Relaxed structures from a DFT study of the gas-phase oxidative addition Ru(dmbd)(CO)2 + HF → RuH(dmbd)F(CO)2; dmbd: 2,3-dimethylbutadiene

They can include metastable forms and fragments. Learned potentials proposed many of the starting structures.

A free molecule (8 C, 1 F, 11 H, 2 O and 1 Ru atoms, singlet), relaxed in ωB97X-D3(BJ):
23
pbc="F F F"
Ru 0.843 0.767 -0.898
C -0.545 1.769 0.639
H 0.348 2.203 1.096
H -1.324 2.467 0.326
C -0.844 0.422 0.659
C -2.251 -0.028 0.332
H -2.291 -0.874 -0.364
H -2.748 -0.343 1.264
H -2.83 0.802 -0.096
C 0.178 -0.619 0.949
C 1.483 -0.299 1.218
H 1.825 0.707 1.472
H 2.213 -1.107 1.309
C -0.237 -2.07 0.838
H -0.675 -2.312 -0.141
H 0.627 -2.728 0.999
H -0.993 -2.305 1.604
C -0.213 -0.284 -2.007
O -0.853 -0.897 -2.736
C 2.372 0.43 -1.963
O 3.302 0.265 -2.597
F 2.086 2.118 0.009
H 0.527 1.92 -1.914

The reactants' complex (8 C, 1 F, 11 H, 2 O and 1 Ru atoms, singlet), relaxed in ωB97X-D3(BJ):
23
pbc="F F F"
Ru 0.169 0.65 -1.047
C -1.68 -0.373 -0.506
H -1.76 -1.266 -1.133
H -2.66 0.097 -0.336
C -0.796 -0.375 0.644
C -1.231 0.29 1.928
H -0.411 0.816 2.434
H -1.627 -0.47 2.622
H -2.035 1.015 1.737
C 0.519 -0.872 0.462
C 0.827 -1.306 -0.899
H 1.879 -1.542 -1.094
H 0.147 -2.006 -1.4
C 1.564 -0.895 1.55
H 1.486 -1.833 2.125
H 1.469 -0.059 2.255
H 2.572 -0.861 1.111
C -0.08 0.755 -2.924
O -0.196 0.645 -4.059
C 1.938 1.342 -1.049
O 3.018 1.722 -1.03
F -1.295 2.624 -0.539
H -1.818 1.901 -0.853
